Pt2Cu2AsPS4 [Cm] by PBEsol → electronic density of states near the Fermi level (within about 0.4 eV) 0.171 states/eV per atom, highest zone-center phonon frequency of the computed cell 433.1 cm^-1, mixing enthalpy with respect to Cmc21 PtCuPS2 and Cmc21 PtCuAsS2 4.225 meV atom⁻¹
Ti2Nb2SeS [Imma], +1.12% shear strain between [010] and [001] by HSE12s → electronic density of states near the Fermi level (within about 0.4 eV) 0.466 states/eV per atom
Nb6CN2 [P-31m] by PBEsol → electronic density of states near the Fermi level (within about 0.4 eV) 0.372 states/eV per atom, G_Hill 127.9 GPa, modulus of elasticity (Hill average) 331.5 GPa, C11 436.0 GPa, C12 181.8 GPa, C13 188.8 GPa
4Hb-TaS2 [P63/mmc] by WC → electronic density of states near the Fermi level (within about 0.4 eV) 0.524 states/eV per atom
MgIn3 [Fmmm] by r²SCAN+rVV10+SOC → electronic density of states near the Fermi level (within about 0.4 eV) 0.378 states/eV per atom
GaAl5N5P [P3m1] by PBEsol → electronic density of states near the Fermi level (within about 0.4 eV) 0.086 states/eV per atom
rock-salt CdO by optB88-vdW → electronic density of states near the Fermi level (within about 0.4 eV) 0.321 states/eV per atom
LaYBiTe [Cm] by HSE06 → electronic density of states near the Fermi level (within about 0.4 eV) 0.395 states/eV per atom
Sc3HfTa2P6 [C2/m] by N12 → electronic density of states near the Fermi level (within about 0.4 eV) 0.359 states/eV per atom
MgY2ScN [P4/mmm] by HSE06 → electronic density of states near the Fermi level (within about 0.4 eV) 0.455 states/eV per atom
MnVCo6Ga4 [C2/m] by BLYP → electronic density of states near the Fermi level (within about 0.4 eV) 0.633 states/eV per atom, spin polarization near the Fermi level 28.72 %, maximum site-projected spin moment 2.831 μB
Sc6BCSn2 [Fm-3m] by LAK → electronic density of states near the Fermi level (within about 0.4 eV) 0.328 states/eV per atom
La2NiRhGe6 [Amm2] by LAK → electronic density of states near the Fermi level (within about 0.4 eV) 0.302 states/eV per atom
SbGaAlAs3 [C2221] by HSE06 → electronic density of states near the Fermi level (within about 0.4 eV) 0.190 states/eV per atom
InGa2N2As [Cm] by PBEsol → electronic density of states near the Fermi level (within about 0.4 eV) 0.051 states/eV per atom, highest zone-center phonon frequency of the computed cell 590.9 cm^-1, mixing enthalpy with respect to Imm2 In3N2As and Imm2 Ga3N2As -1.105 meV atom⁻¹
Lu5ScTaO12 [P1] by HSE06 (remark: doubtful: the average over energy may be far from the value at the Fermi level itself, and can even change the other way) → electronic density of states near the Fermi level (within about 0.4 eV) 0.303 states/eV per atom
TaGa2 [P4/mmm] by vdW-DF3-opt2 → electronic density of states near the Fermi level (within about 0.4 eV) 0.539 states/eV per atom
WNbC2 [P31m] by PBEsol → electronic density of states near the Fermi level (within about 0.4 eV) 0.326 states/eV per atom
YTa3Al8 [R3m] by PBEsol → electronic density of states near the Fermi level (within about 0.4 eV) 0.478 states/eV per atom, G_Hill 84.18 GPa, modulus of elasticity (Hill average) 206.9 GPa, C11 243.4 GPa, C12 74.85 GPa, C13 78.11 GPa
Au4In2Sn3BiSb2 [I-42m] by LDA → electronic density of states near the Fermi level (within about 0.4 eV) 0.415 states/eV per atom
Cr4Te5Se3 [R3] by PBEsol → electronic density of states near the Fermi level (within about 0.4 eV) 0.567 states/eV per atom, spin polarization near the Fermi level -5.67 %, G_Hill 47.92 GPa, modulus of elasticity (Hill average) 118.2 GPa, highest zone-center phonon frequency of the computed cell 268.4 cm^-1, maximum site-projected spin moment 2.684 μB
In3GaAs2NSb [Cm] by SCAN+rVV10 → electronic density of states near the Fermi level (within about 0.4 eV) 0.180 states/eV per atom
Sr5CaAg4Zn2 [C2/m] by BEEF-vdW → electronic density of states near the Fermi level (within about 0.4 eV) 0.759 states/eV per atom
Pd5Sn7 [I4mm], -4.5% uniaxial strain along [100] by r²SCAN → electronic density of states near the Fermi level (within about 0.4 eV) 0.344 states/eV per atom, strain energy per atom 13.36 meV atom⁻¹, longitudinal stress in uniaxial tension (+) or compression (−) -4.551 GPa